{"compound": "individual Mo adatom at the Ag(111) B-step with triangular microfacets", "method": "transition-state theory on r2SCAN+rVV10", "remark": "this method missed its lab check on barriers; the adatom is metastable, as it's lower once it enters or rearranges the surface; the prefactor is assumed, and may be tenfold off; only a scale, as the barrier is under 3 kT", "rate per path of descending the step by exchange (250 °C) [s⁻¹]": 8e+10, "rate per path of descending the step by exchange (400 °C) [s⁻¹]": 1.4e+11}